First-principles data

Pr2Co2Al (C2/c) by r2SCAN → mean Bader basin volume (Pr) 21.9 Å³, mean Bader basin volume (Co) 20.6 Å³, mean Bader basin volume (Al) 18.4 Å³
C$_{8}$H$_{16}$FeN$_{4}$Na$_{2}$O$_{4}$S$_{2}$ (P2$_{1}$/c) by r²SCAN+rVV10 → mean Bader basin volume (S) 10.6 Å³
K$_{3}$Os(SO$_{2}$)(CN)$_{4}$·H$_{2}$O (P$\bar{1}$) by r²SCAN+rVV10 → mean Bader basin volume (S) 9.4 Å³
Ca3Pd2Al2 (Pbcm) by r2SCAN → mean Bader basin volume (Ca) 15.4 Å³, mean Bader basin volume (Pd) 34.5 Å³, mean Bader basin volume (Al) 24.1 Å³
SnPtCoO$_{6}$ (P4$_{2}$nm) by r²SCAN+U → mean Bader basin volume (Co) 7.7 Å³, mean Bader basin volume (Pt) 11.8 Å³, mean Bader basin volume (Sn) 9.9 Å³, mean Bader basin volume (O) 11.6 Å³
PdRhLa$_{2}$P$_{2}$ (P$\bar{6}$m2) by r2SCAN → mean Bader basin volume (La) 20.8 Å³, mean Bader basin volume (Rh) 20.7 Å³, mean Bader basin volume (Pd) 20.6 Å³, mean Bader basin volume (P) 21.2 Å³
Mg2MoGa3 (Cmcm) by r2SCAN → mean Bader basin volume (Mg) 6.8 Å³, mean Bader basin volume (Mo) 24.7 Å³, mean Bader basin volume (Ga) 22.2 Å³
MnBi$_{2}$Se$_{4}$ (C2/m) by r²SCAN+rVV10 → mean Bader basin volume (Bi) 24.4 Å³, mean Bader basin volume (Mn) 12.7 Å³, mean Bader basin volume (Se) 30.8 Å³
ZnGdCsSe$_{3}$ (Cmcm) by r²SCAN+rVV10 → mean Bader basin volume (Cs) 37.6 Å³, mean Bader basin volume (Gd) 17.1 Å³, mean Bader basin volume (Zn) 14.4 Å³, mean Bader basin volume (Se) 37.1 Å³
AuGdSe$_{2}$ (P$\bar{4}$2$_{1}$m) by r2SCAN → mean Bader basin volume (Gd) 17.0 Å³, mean Bader basin volume (Au) 25.3 Å³, mean Bader basin volume (Se) 28.2 Å³
PbAgNaBr$_{4}$ (Imma) by r²SCAN+rVV10 → mean Bader basin volume (Na) 9.4 Å³, mean Bader basin volume (Ag) 25.4 Å³, mean Bader basin volume (Pb) 25.2 Å³, mean Bader basin volume (Br) 39.4 Å³
LaYMg (I4mm) by r2SCAN → mean Bader basin volume (La) 34.7 Å³, mean Bader basin volume (Y) 29.0 Å³, mean Bader basin volume (Mg) 31.0 Å³
UO$_{8}$I$_{2}$ (P2$_{1}$/c) by r2SCAN → mean Bader basin volume (U) 14.3 Å³, mean Bader basin volume (I) 17.2 Å³, mean Bader basin volume (O) 16.1 Å³
FrH$_{2}$AsO$_{4}$ (Fdd2) by r2SCAN → mean Bader basin volume (Fr) 42.3 Å³, mean Bader basin volume (H) 1.4 Å³, mean Bader basin volume (As) 8.4 Å³, mean Bader basin volume (O) 18.9 Å³
C$_{4}$H$_{16}$B$_{10}$ (C2/c) by r²SCAN+rVV10 → mean Bader basin volume (C) 11.8 Å³, mean Bader basin volume (H) 9.1 Å³, mean Bader basin volume (B) 5.8 Å³
ZnSrAsBr (R$\bar{3}$m) by r²SCAN+rVV10 → mean Bader basin volume (Sr) 18.9 Å³, mean Bader basin volume (Zn) 15.9 Å³, mean Bader basin volume (As) 31.3 Å³, mean Bader basin volume (Br) 41.3 Å³
MgTa2O6 (Pmn21) by r2SCAN → mean Bader basin volume (Mg) 4.8 Å³, mean Bader basin volume (Ta) 9.0 Å³, mean Bader basin volume (O) 13.8 Å³
CoBiBa$_{2}$O$_{6}$ (I4/mmm) by r²SCAN+U → mean Bader basin volume (Ba) 21.8 Å³, mean Bader basin volume (Bi) 12.2 Å³, mean Bader basin volume (Co) 7.8 Å³, mean Bader basin volume (O) 13.0 Å³
SnLa$_{3}$O (Imm2) by r²SCAN+rVV10 → mean Bader basin volume (La) 27.5 Å³, mean Bader basin volume (Sn) 43.6 Å³, mean Bader basin volume (O) 13.4 Å³
HfCoKSe$_{3}$ (P2$_{1}$/m) by r2SCAN → mean Bader basin volume (K) 21.4 Å³, mean Bader basin volume (Co) 13.6 Å³, mean Bader basin volume (Hf) 13.3 Å³, mean Bader basin volume (Se) 32.7 Å³
AlZn$_{4}$ (I4/m) by r2SCAN → mean Bader basin volume (Zn) 15.3 Å³, mean Bader basin volume (Al) 12.7 Å³
RhScGe (Ima2) by r2SCAN → mean Bader basin volume (Sc) 10.6 Å³, mean Bader basin volume (Rh) 19.7 Å³, mean Bader basin volume (Ge) 18.7 Å³
Fe7Ti5O18 (P1) by r²SCAN+U → mean Bader basin volume (Fe) 8.9 Å³, mean Bader basin volume (Ti) 6.9 Å³, mean Bader basin volume (O) 12.1 Å³
Rb$_{3}$Ge$_{2}$TaO$_{8}$ (P$\bar{3}$m1) by r2SCAN → mean Bader basin volume (Rb) 25.2 Å³, mean Bader basin volume (Ge) 7.6 Å³, mean Bader basin volume (Ta) 8.9 Å³, mean Bader basin volume (O) 16.4 Å³
Au$_{4}$Pd$_{4}$Sc (I4/mmm) by r2SCAN → mean Bader basin volume (Sc) 9.8 Å³, mean Bader basin volume (Pd) 16.1 Å³, mean Bader basin volume (Au) 18.3 Å³
In$_{4}$RhLa (Pmma) by r2SCAN → mean Bader basin volume (La) 24.6 Å³, mean Bader basin volume (Rh) 21.5 Å³, mean Bader basin volume (In) 23.7 Å³
ScRu (Imma) by r2SCAN → mean Bader basin volume (Sc) 10.6 Å³, mean Bader basin volume (Ru) 22.6 Å³
AlLa$_{2}$Ge$_{2}$ (C2/m) by r2SCAN → mean Bader basin volume (La) 24.5 Å³, mean Bader basin volume (Al) 15.2 Å³, mean Bader basin volume (Ge) 31.5 Å³
InBeF$_{3}$ (Pnma) by r2SCAN → mean Bader basin volume (Be) 1.3 Å³, mean Bader basin volume (In) 25.2 Å³, mean Bader basin volume (F) 15.4 Å³
C20H13ClS (P-1) by r²SCAN+rVV10 → mean Bader basin volume (C) 10.9 Å³, mean Bader basin volume (H) 6.5 Å³, mean Bader basin volume (S) 23.3 Å³, mean Bader basin volume (Cl) 30.5 Å³
Ru$_{7}$V$_{3}$ (Immm) by r2SCAN → mean Bader basin volume (V) 9.0 Å³, mean Bader basin volume (Ru) 15.3 Å³
Co$_{2}$CaGeC (Cmcm) by r2SCAN → mean Bader basin volume (Ca) 11.8 Å³, mean Bader basin volume (Co) 12.9 Å³, mean Bader basin volume (Ge) 17.3 Å³, mean Bader basin volume (C) 12.9 Å³